A surface Ti atom (bonded to 5 N and H; 0.1 Å below the adsorbate-free surface's top heavy atom; one of 3 alike) beside the adsorbed product of the step SiH3(NSi2H6) → SiH3* + NSi2H6* on pristine TiN(100) (adsorbed at a surface density of 0.86 × 10¹⁴ per cm²) was studied in PBEsol ΔSCF on r2SCAN+rVV10 geometries (remark: its lab check passed, but had no case like this; the program warned about the relaxation's electronic state; the product may have lower forms), where its ΔE_B(Ti 2p3/2) relative to the substrate line equals 0.01 eV.

A Ti atom (bonded to 4 I, and to 4 Mo of the surface) of intact adsorbed TiI4 on bare (110)-oriented molybdenum surface (adsorbed at a surface density of 0.89 × 10¹⁴ per cm²) was studied in RPBE ΔSCF on r2SCAN+rVV10 geometries (remark: not checked against measurements; partly dissociated, with a bond stretched by over 18%; at best metastable, as a reacted form is lower; less sure for a transition metal in a compound), where its core-level Ti 2p3/2 binding-energy shift (relative to Ti bonded to 4 I in gaseous titanium tetraiodide, after adding the adsorbate-free surface's work function) equals -4.45 eV.

Within PBEsol ΔSCF on r2SCAN+rVV10 geometries, a surface Ti atom (bonded to 5 O, and to S of the adsorbate; 0.7 Å below the adsorbate-free surface's top heavy atom) beside intact adsorbed H2S on bare anatase TiO2(101) (coverage 0.86 per nm²) (remark: its lab check passed, but had no case like this; less sure for a transition metal in a compound) is found to have a ΔE_B(Ti 2p3/2) relative to the substrate line of -0.06 eV.

Within r2SCAN ΔSCF on r2SCAN+rVV10 geometries, a surface Ti atom (bonded to 8 Si, and to Cl of the adsorbate; 0.1 Å above the adsorbate-free surface's top heavy atom; one of 4 alike) beside reacted GeCl4 (split into Ge (on Si) and 4 × Cl (on Ti)) on bare C54-TiSi2(001) (coverage 0.64 per nm²) (remark: its lab check passed, but had no case like this; the thin slab distorts; the surface is metastable, as it has a lower form; other products may be lower) is found to have a ΔE_B(Ti 2p3/2) relative to the substrate line of 0.89 eV, a Ti 2p3/2 BE shift from the substrate line (initial-state part only) of 1.11 eV and a relaxation contribution to the Ti 2p3/2 chemical shift with respect to the substrate peak of -0.22 eV.